First-principles data

SnSi3Ge4 (P3m1, trigonal), Si_i^× center, 32-atom host supercell
functional: LDA
largest shift of a host atom: 1.948 Å

Li2BaGa2 (I4/mmm, tetragonal)
functional: PBEsol
density of states within about 0.2 eV of the Fermi level: 0.396 states/eV per atom